| Crystal | Symmetry | Case | Theory | Substitution energy [eV] |
|---|---|---|---|---|
| GaBP2 | R3m, rhombohedral | Mg at the Ga position, 1/7 substitution | DFT (LDA) | 0.78 |